Computed values

1. Pd on a CdS(10-10) substrate: r2SCAN meta-GGA interface energy per unit area 0.63 J m⁻²
2. Ti2AlN on diamond(111): r2SCAN meta-GGA interface energy per unit area 1.05 J m⁻²
3. PdSi on a Si(110) substrate, with segregated Y: r2SCAN meta-GGA interface energy per unit area 0.38 J m⁻²
4. VB2 on a ZnO(10-10) substrate: r2SCAN meta-GGA interface energy per unit area 2.13 J m⁻²
5. PdCu on Si(110): r2SCAN meta-GGA interface energy per unit area -1.17 J m⁻²
6. Ta2C on a Ge(111) substrate: r2SCAN meta-GGA interface energy per unit area 1.15 J m⁻²
7. ZrW2 on a GaN(10-10) substrate: r2SCAN meta-GGA interface energy per unit area 0.48 J m⁻²
8. WGe2 on a Si(110) substrate: r2SCAN meta-GGA interface energy per unit area 0.90 J m⁻²
9. Ba on an InAs(001) substrate: r2SCAN meta-GGA interface energy per unit area -3.28 J m⁻²
10. Sc3CoC4 on AlN(10-10): r2SCAN meta-GGA interface energy per unit area 1.72 J m⁻²
11. Ni3Sn4 on 3C-SiC(110): r2SCAN meta-GGA interface energy per unit area 2.31 J m⁻²
12. W on Ge(110): r2SCAN meta-GGA interface energy per unit area 1.94 J m⁻²
13. YB2 on Ge(001): r2SCAN meta-GGA interface energy per unit area 0.42 J m⁻²
14. La5Si3 on a Si(111) substrate, with segregated F: r2SCAN meta-GGA interface energy per unit area -1.63 J m⁻²
15. Ta2AlC on an AlAs(110) substrate: r2SCAN meta-GGA interface energy per unit area 1.04 J m⁻²
16. ScRu on a Ga2AsP(001) substrate: r2SCAN meta-GGA interface energy per unit area -0.39 J m⁻²